| Formula | Space group | Method | Shortest Ni–neighbor distance in the first coordination shell [angstrom] | Distance from Ni to its farthest first-shell neighbor [angstrom] |
|---|---|---|---|---|
| Pt2Ni2SiGe3 | Pm | DFT (PBEsol) | 2.264 | 2.907 |